First-principles data

## inward O diffusion step at the Al3Sc(111) surface terminated by Al and Sc, oxygen coverage 1.1 nm⁻², from the most favorable site on the surface to the most favorable one at most 2.15 Å beneath it
rev-vdW-DF2 results
remark: not checked against measurements
overall barrier (without zero-point energy): 1.47 eV
zero-point correction to the barrier: -0.02 eV
rate prefactor (300 °C): 7.9e+12 s⁻¹

## inward diffusion of O at the Al-terminated γ-TiAl(110) surface, indices of the four-atom cell, the most weakly bound atom of an adsorbed layer of 4.4 O atoms/nm² (3 per cell), with the others left on the surface, from its most stable site on the surface to that up to 2.15 Å deep
rev-vdW-DF2 results
remark: not checked against measurements; the shallow and deep sites lie at nearly one depth
overall barrier (without zero-point energy): 1.37 eV
zero-point correction to the barrier: -0.01 eV
rate prefactor (300 °C): 5.7e+12 s⁻¹

## outward migration of atomic hydrogen at the silicon-terminated (111) surface of NiSi2, 9.8 H/nm² adlayer (5/cell), weakest-bound atom, 2.58–5.16 Å deep → subsurface ≤ 2.58 Å deep, most stable site of each range, rest on the surface
RPBE on rescaled rev-vdW-DF2 geometries results
remark: not checked against measurements
overall barrier (without zero-point energy): 0.00 eV

## Pt(111) at a terrace loading of 0.9 F/nm², etch step *PtF2 + *F → PtF3(g) (the Pt is an adatom, and takes F from the terrace), 1.07 nm^2 surface supercell
r²SCAN+rVV10 results
remark: not checked against measurements; its electronic state is in doubt; the open-shell product is less sure
overall barrier (largest rise from any state to a later one, desorption included): 3.87 eV

## inward diffusion of S at the Al(111) surface, 2.0 S atoms/nm², from its most stable site on the surface to that up to 2.15 Å deep
rev-vdW-DF2 results
remark: not checked against measurements
overall barrier (without zero-point energy): 2.12 eV
zero-point correction to the barrier: -0.02 eV
rate prefactor (300 °C): 7.3e+12 s⁻¹

## single-silanol-terminated (101) surface of α-cristobalite SiO2 with a hydroxyl density of 4.9 nm⁻², etch step (*NH)(*O)2SiF + HF(g) + H2O(g) → (*NH)(*O)SiF2 + *OH + H2O(g) (HF breaking the Si-O back bond, with H2O as the proton's relay; NH in place of one of the site's O neighbours), supercell cross-section 1.63 nm²
HSE06-D3(BJ)//r²SCAN+rVV10 results
remark: r2SCAN+rVV10 missed its lab check on barriers; a better way to the gas may need less
overall barrier (largest rise from any state to a later one, desorption included): 1.44 eV

## Rh(111) with 6.0 Cl per nm² on its terrace, etch step *RhCl2 + *Cl → RhCl3(g) (the Rh is an adatom, and takes Cl from the terrace), 0.99 nm² cell
RPBE//r²SCAN+rVV10 results
remark: not checked against measurements; another form of the site takes a further ligand with no barrier; its electronic state is in doubt; r2SCAN+rVV10's magnetism here may be an artefact; the open-shell product is less sure
overall barrier (largest rise from any state to a later one, desorption included): 1.35 eV

## Mo(110) at a terrace loading of 0.9 Cl/nm², etch step *MoCl2 + *Cl → MoCl3(g) (the Mo is an adatom, and takes Cl from the terrace), 1.12 nm^2 surface supercell
rev-vdW-DF2//r²SCAN+rVV10 results
remark: not checked against measurements; other bonds change too; the open-shell product is less sure
overall barrier (largest rise from any state to a later one, desorption included): 5.96 eV

## hydroxylated (0001) surface of hexagonal La2O3 with 10.0 OH groups per nm², reaction OH* + MeSO3H → O3SMe* + H2O (surface group's replacement), periodic surface cell, 1.20 nm²
ωB97M-V//r²SCAN+rVV10 results
remark: not checked against measurements; no saddle was found; the product isn't quite the equation's
overall barrier (largest rise from any state to a later one, desorption included): 0.06 eV

## hydroxylated monoclinic ZrO2(-111) surface bearing 4.5 bridging OH/nm², etch step *Zr + *OH + HCl(g) + H2O(g) → *Zr-Cl + H2O(g) + H2O(g) (HCl turning OH into H2O, with H2O as the proton's relay), 1.33 nm^2 surface supercell
r²SCAN+rVV10 results
remark: not checked against measurements; a better way to the gas may need less; no saddle was found
overall barrier (largest rise from any state to a later one, desorption included): 2.42 eV

## nitrogen in-diffusion at Ir(100), nitrogen coverage 1.7 nm⁻², from the most favorable site on the surface to the most favorable one at most 2.15 Å beneath it
BEEF-vdW on rescaled rev-vdW-DF2 geometries results
remark: the real surface reconstructs, unlike this one
overall barrier (without zero-point energy): 2.37 eV

## clean AlN(0001) with N adatoms, reaction 2 N (adatoms) → N2(g) (desorption of a group V dimer) at two adatoms in neighbouring hollows (bare N and bare N), not counting the cost of moving one adatom there from the 2×2 pattern, 1.00 nm² cell
HSE06-D3(BJ)//r²SCAN+rVV10 results
remark: not checked against measurements; the products lie above the transition state; the saddle covers only part of the step
overall barrier (largest rise from any state to a later one, desorption included): 3.68 eV

## nitrogen in-diffusion at Cu(100), nitrogen coverage 1.7 nm⁻², from the most favorable site on the surface to the most favorable one at most 2.15 Å beneath it
BEEF-vdW on rescaled rev-vdW-DF2 geometries results
overall barrier (without zero-point energy): 1.68 eV

## fluorinated wurtzite ZnO (10-10) surface with an F coverage of 11.9 nm⁻², ligand transfer F* + TiCl4 → Cl* + TiFCl3, which hands Cl to a top Zn atom (originally bonded to 4 F and 1 O; already with 1 Cl in place of as many F), 1.34 nm^2 surface supercell
HSE06-D3(BJ)//r²SCAN+rVV10 results
remark: r2SCAN+rVV10 missed its lab check on barriers; no saddle was found; the barrier from the intact adsorbed state is unknown; the surface is metastable, as it has a lower form
overall barrier (largest rise from any state to a later one, desorption included): 0.87 eV

## amorphous InGaZnO4 surface bearing 6.9 OH groups per nm², reaction O-H* + O-AlCl2* → (O)2AlCl* + HCl (later ligand exchange; following O-H* + AlCl3 → O-AlCl2* + HCl; the grafted Al is bonded to one O and one OH of the surface), periodic surface cell, 1.16 nm²
ωB97M-V//r²SCAN+rVV10 results
remark: r2SCAN+rVV10 missed its lab check on barriers; may be largely strain; one patch of a glass that a learned potential made; other bonds change too; the products lie above the transition state; the saddle covers only part of the step
overall barrier (largest rise from any state to a later one, desorption included): 1.85 eV

## amorphous HfO2 with a surface OH concentration of 6.7 × 10¹⁴ cm⁻², etch step *Hf + *OH + HI(g) → *Hf-I + H2O(g) (HI turning OH into H2O), 1.19 nm^2 surface supercell
HSE06-D3(BJ)//r²SCAN+rVV10 results
remark: not checked against measurements; no saddle was found; one patch of a glass that a learned potential made
overall barrier (largest rise from any state to a later one, desorption included): 0.76 eV